Compound & System & Method & Remark & Transition level below conduction band (+1/-1) [eV] & Transition level above valence band (+1/-1) [eV] \\
\hline
N_O in a-InGaZnO4 & at an O site originally bonded to In at 2.05 Å, In at 2.06 Å, In at 2.12 Å & HISS & a learned potential made the glass; not checked against measurements, and a related check on crystals missed; one site in one model; includes a lasting rearrangement of the glass & 1.20 & 2.09 \\